Simulation summary

## BaSrTi2O6 (P4/mmm), -1.6% uniaxial strain along [110]
DFT-PBEsol results
mean transverse normal strain: 0.393 %